Computed values

Cu diffusion along the Σ5 twist grain boundary on the (001) plane of fcc Ir was studied in PBEsol (remark: the same calculation in r2SCAN missed its lab check), where its segregation energy from its most stable site in bulk Ir (negative if bound) equals -0.29 eV.